First-principles data

PBE run on wurtzite zinc monoselenide in P6_3mc finished: lowest Γ-point phonon frequency excluding acoustic modes (imaginary reported as negative) = 50.84 1/cm